{"compound": "pseudobrookite-type magnesium dititanate", "method": "r2SCAN's bands and phonons, by Fröhlich's formula", "Fröhlich coupling α of the more strongly coupled carrier, with r2SCAN's phonons": 3.4}
{"compound": "realgar (tetraarsenic tetrasulfide)", "method": "r2SCAN's bands and phonons, by Fröhlich's formula", "Fröhlich coupling α of the more strongly coupled carrier, with r2SCAN's phonons": 0.5}